Simulation summary

formula, case, method, remark, shortest C-Co distance from the solute [Å], shortest C-Si distance from the solute [Å], Bader charge of the C solute [e], Voronoi volume of the C solute [Å³]
C substituting for Si at the coincidence interface of B20 CoSi(001) with O-terminated α-quartz SiO2(0001), "most stable site, one solute atom per 1.54 nm², matched at 8:7 surface cells, rotated by 0°, SiO2 strained by 2.9% and 1.8%", DFT (r2SCAN), "an idealized interface, with no sites tried inside the SiO2; the partner has distorted; the host has moments that may be an artifact; the interface was relaxed in a higher electronic state", 1.83, 1.91, -1.44, 9.6
"Si-site C at the coincidence heterointerface of CoSi2(111) (Si termination) with TaN(0001) (WC prototype, N termination)", "ground-state solute site, one solute per 0.86 nm² of interface, lattice-matched at 7:12 surface cells with a 10.9° twist, TaN strained by -2.2% and -2.2%", DFT (r2SCAN), "an idealized interface, with no sites tried inside the TaN; a lower structure may exist; the clean interface may be only metastable", 1.87, 2.09, -1.36, 9.1